C22H15F2O6P (space group P1) / rVV10 (remark: doubtful) / direction-averaged hole mass mh (harmonic mean) 2.702 m_0
Pb2ZrSnO6 (space group P4mm) / DFT-r2SCAN / direction-averaged hole mass mh (harmonic mean) 1.005 m_0
carbon dioxide (space group Pbcn), at p = 2 GPa / r²SCAN+D4 (remark: doubtful) / direction-averaged hole mass mh (harmonic mean) 2.700 m_0
In2S3 (space group R-3c), +1.5% uniaxial strain along [0001], other dimensions held / GLLB-SC / direction-averaged hole mass mh (harmonic mean) 0.756 m_0
K2SrPbSn2O7 (space group P3) / LAK / direction-averaged hole mass mh (harmonic mean) 5.126 m_0 / optical transition energy (median) 7.320 eV
Ba2HFBr2 (space group P-4m2) / MVS / direction-averaged hole mass mh (harmonic mean) 1.991 m_0
magnesium metastannate (space group Cmcm) / TPSS (remark: doubtful) / direction-averaged hole mass mh (harmonic mean) 2.016 m_0
SbNO (space group I2_12_12_1), -4.5% strain applied along the [001] axis / DFT (LDA) / direction-averaged hole mass mh (harmonic mean) 1.839 m_0 / energy difference ΔE with respect to the unstrained lattice 1.325 meV atom⁻¹ / uniaxial stress (tension positive) -0.494 GPa
Pb2MgZnSe4 (lead magnesium zinc selenide) (space group Pm) / TASK / direction-averaged hole mass mh (harmonic mean) 0.746 m_0
calcium tetraborate (space group Cmcm), (001) biaxial strain, ε∥ = +3.6%, ε⊥ = 0 / DFT-PBEsol / direction-averaged hole mass mh (harmonic mean) 2.794 m_0 / energy difference ΔE with respect to the unstrained lattice 27.89 meV atom⁻¹ / mean biaxial stress (tension positive) 13.84 GPa
monoclinic aluminum orthoniobate / DFT-HSE06 (remark: doubtful) / direction-averaged hole mass mh (harmonic mean) 2.826 m_0
KAsSe3 (space group Immm) / mBEEF (remark: doubtful) / direction-averaged hole mass mh (harmonic mean) 0.792 m_0